Computed values

[PW6B95-D3(BJ)//ωB97X-D3(BJ)] ligand-exchange intermediate for ScBr₃(g) + AlH₃(g) → ScHBr₂(g) + AlH₂Br(g), singlet state, after bond formation but before bond cleavage (remark: not checked against measurements): H − H(separated reactants) at 298 K = -147.1 kJ mol⁻¹
[r²SCAN-D4//ωB97X-D3(BJ)] reactant complex of the gas-phase reaction HfCp2Cl2 + SiH(OSiH3)3 → Hf(Si(OSiH3)3)Cp2Cl + HCl, singlet; second reactant: a molecular model of a hydride; surface modeled: silica (remark: not checked against measurements): H − H(separated reactants) at 298 K = -23.3 kJ mol⁻¹
[r²SCAN-D4//ωB97X-D3(BJ)] prereaction complex for gas-phase formation of Ir(CH₃O)F₅ and HF from IrF₆ and CH₃OH by protonolysis, quartet state (remark: not checked against measurements; strong spin-orbit coupling is left out): H − H(separated reactants) at 298 K = 20.4 kJ mol⁻¹
[ωB97M-V//ωB97X-D3(BJ)] intermediate of the gas-phase reaction RuCp2 + SiF(OSiH3)3 → RuCpF + Si(OSiH3)3(cyclo[CHCHCHCHCH]), singlet, with both the old and the new bonds; second reactant: a molecular model of a fluoride; surface modeled: silica (remark: not checked against measurements): H − H(separated reactants) at 298 K = 227.8 kJ mol⁻¹